P at the Σ5 (310)[001] symmetric tilt grain boundary in fcc Cu, one solute atom per 0.81 nm²
functional: DFT (r2SCAN)
remark: not checked against measurements
surface segregation energy from a substitutional site in bulk Cu, solute left at its as-cleaved site (negative if bound): -1.36 eV